Calculated properties

With mBJ, we obtain for Zn5SeTe4 in #8 a hole effective mass (harmonic mean over directions) of 0.350 m_e. With PET-OMAD-S (machine-learned potential), we obtain for In8AlGaP6Bi4 in C2 (remark: without LO-TO splitting) a highest phonon wavenumber at q = 0 (without LO–TO splitting) of 351 cm⁻¹. Calculations on zirconium iridium silicide (ZrIrSi) in #189 with PET-OMAD-S (machine-learned potential) yield an average volume per atom of 16 A^3/atom. With r2SCAN+rVV10, we obtain for molybdenum titanium tin sulfide (MoTiSnS6) in #156 a density of 4.194 g cm⁻³, an average distance from each atom to its closest neighbor of 2.467 Å, a lattice parameter along the a axis of 3.451 Å, a c-axis lattice parameter of 17.46 Å and an avg. NN distance at the Mo site (6 neighbors) of 2.456 Å. With SG4, we obtain for Ni2In3 intermetallic in #164 (uniaxially strained by +1.2% along [0001]) a D(E) averaged from about 0.2 eV below to about 0.2 eV above E_F of 0.331 states/eV per atom and a tension-positive uniaxial stress of 2.163 GPa. Calculations on niobium boride (Nb5B6) in #65 (uniaxially strained by +0.5% along [010]) with DFT-r2SCAN yield a lattice parameter along the a axis of 3.152 Å, a b lattice parameter of 22.91 Å, a c-axis lattice parameter of 3.299 Å, a density of 7.381 g cm⁻³, an average distance from each atom to its closest neighbor of 2.100 Å and a shortest B nearest-neighbour distance of 1.815 Å. With RPA@r2SCAN, we obtain for TaRh intermetallic in #129 an enthalpy of formation of -0.4 eV per atom. With DFT-r2SCAN, we obtain for Ni2Fe3Co2 in Imm2 (remark: doubtful: it relaxed to a cell whose proportions differ from the given one's by over 8%) a computed electronic band gap of 0.0 eV. With EAM (force field), we obtain for Pt3Al5 intermetallic in #65 (remark: doubtful: it relaxed to a cell whose proportions differ from the given one's by over 8%; without LO-TO splitting) a highest phonon wavenumber at q = 0 (without LO–TO splitting) of 311 cm⁻¹. With DFT (LDA), we obtain for Mn2Co3In intermetallic in #164 a net magnetic moment μ of 1.3 μB/atom. Calculations on La12Pb3Al intermetallic in #123 with DFT-PBEsol yield a D(E) averaged from about 0.4 eV below to about 0.4 eV above E_F of 1.202 states/eV per atom, a Voigt–Reuss–Hill shear modulus of 24.50 GPa, a Young's modulus (Voigt–Reuss–Hill average) of 62.30 GPa, a second-order elastic constant C11 of 67.40 GPa, a second-order elastic constant C12 of 34.46 GPa and a second-order elastic constant C13 of 34.32 GPa. Calculations on titanium manganese sulfide (TiMn2S6) in #12 (at 4 GPa) with rev-vdW-DF2 yield a D(E) averaged from about 0.2 eV below to about 0.2 eV above E_F of 0.396 states/eV per atom, a spin polarization ratio near the Fermi energy of -25.26 % and a maximum local spin moment of 2.489 μ_B. With PET-MAD-S 1.6 (machine-learned potential), we obtain for palladium sulfide (Pd2S) in #194 an enthalpy of formation of -0.2 eV per atom. Calculations on Cs3NaTe4 in Immm (+0.8% uniaxial strain along [001]) with DFT-r2SCAN yield an average volume per atom of 50 A^3/atom. With GAM, we obtain for Ga4NP2As in #6 an average volume per atom of 19 A^3/atom. Calculations on magnesium bismuth oxide (Mg4Bi2O) in #139 with SevenNet-0 (machine-learned potential) yield an enthalpy of formation of -0.7 eV per atom. With r2SCAN+rVV10, we obtain for Sn3TiSSe7 in #6 (under biaxial strain of -0.8% in the (001) plane) a reflectance at 589 nm of 29.89 %, a real refractive index (589 nm) of 3.159, a k (589 nm) of 0.851, a real refractive index (193 nm) of 2.023 and a k (193 nm) of 2.330. With mBJ, we obtain for C6H10N22O4 in P-1 (at 3 GPa) a computed electronic band gap of 3.2 eV. Calculations on C12H10CuN12 in #2 ((001) in-plane biaxial strain of +1.5%, no out-of-plane cell relaxation) with HSE06+D3(BJ) yield a computed electronic band gap of 3.8 eV. With DFT-r2SCAN, we obtain for Au2Se in Cmcm an average volume per atom of 24 A^3/atom. With r2SCAN+D3(BJ), we obtain for Hf2Zr2Se7Te in Cm (+1% uniaxial strain along [001]) a largest Zr–ligand distance in the first coordination shell of 2.895 Å and a mean transverse strain ε_trans of -0.188 %. With PET-OMAD-S (machine-learned potential), we obtain for Ag3Pd2Sn intermetallic in #5 (at 10 GPa) an average volume per atom of 15 A^3/atom. Calculations on rubidium manganese chloride (Rb3MnCl5) in #140 (keeping the Cs3MnCl5 lattice) with DFT-r2SCAN yield a compression modulus of 7 GPa. With DD-r2SCANH, we obtain for Cd3Zn3S2Se4 in Pm (+1.6% biaxial strain in the (001) plane) a computed electronic band gap of 2.0 eV.